r2SCAN+rVV10 run on α-PdCl₂(110) surface, ligand transfer Cl* + Hacac → acac* + HCl, which hands acac to a top Pd atom (originally bonded to 4 Cl), 1.55 nm² cell (remark: the product has a lower form) finished: length of the newly formed O-Pd bond in the product = 2.08 angstrom